Calculated properties

When holes in AgPdAuF6 (P4_2nm) is calculated with r²SCAN + spin-orbit coupling (remark: The undoped crystal's own electrons and holes change the coefficient by 10 μV/K or more up to 10¹⁸ per cm³ at 300 K, up to 10²⁰ at 600 K and up to 10²¹ at 900 K, and the second set's often at heavier doping and lower temperature too. Those values, of which some even have their sign reversed, hang on the gap, and on giving electrons and holes the same relaxation time. r2SCAN usually makes a gap too narrow. HSE06 gives these bands a gap of 1.04 eV; The holes are so heavy that they may hop rather than move in bands, which the calculation assumes), the Seebeck coefficient at 300 K and a carrier concentration of 1e+18 cm⁻³ is 761 μV/K, the Seebeck coefficient at 300 K and a carrier concentration of 1e+19 cm⁻³ is 579 μV/K, the Seebeck coefficient at 300 K and a carrier concentration of 1e+20 cm⁻³ is 381 μV/K and the Seebeck coefficient at 300 K and a carrier concentration of 1e+21 cm⁻³ is 181 μV/K.

We ran r²SCAN + spin-orbit coupling on holes in Na2SnGe2O6(OH)2 (P-1) (remark: The holes are so heavy that they may hop rather than move in bands, which the calculation assumes) and found that its Seebeck coefficient at 300 K and a carrier concentration of 1e+18 cm⁻³ is 750 μV/K, its Seebeck coefficient at 300 K and a carrier concentration of 1e+19 cm⁻³ is 552 μV/K, its Seebeck coefficient at 300 K and a carrier concentration of 1e+20 cm⁻³ is 353 μV/K and its Seebeck coefficient at 300 K and a carrier concentration of 1e+21 cm⁻³ is 146 μV/K.